Formula, Space group, Method, net magnetic moment μ [Bohr magnetons per atom]
MnInAl, Pmmm, DFT (r2SCAN), 0.00